Within HSE06, defect complex of an oxygen vacancy and an added hydrogen atom near the a-SiO<sub>2</sub>/a-InGaZnO<sub>4</sub> heterointerface (model 2) (a-InGaZnO<sub>4</sub> side of interface 2, d = 2.1 Å) (remark: one site in one model; the passivant doesn't stay bonded at the defect; its depth differs with its charge) is found to have a total spin magnetization in charge state +3 of 0.00 μB, a distance from the H atom to its nearest bonded neighbor, O, in the +3 charge state of 0.997 Å and an IAO charge on the hydrogen atom (q = +3) of 0.36 e.
a near-interface dangling-bond defect on a Si atom bonded to three O atoms, in SiO<sub>2</sub> on (001) silicon (model 4) (a-SiO<sub>2</sub> side of interface 1, d = 3.8 Å) was studied in HSE06 (remark: one site in one model), where its total spin magnetization in charge state 0 equals 1 μB, its distance from the Si atom to its nearest bonded neighbor, O, in the 0 charge state equals 1.637 Å, its IAO charge on the silicon atom (q = 0) equals 1.40 e and its highest Hirshfeld atomic spin density, on Si, q = 0 equals 0.70 μB.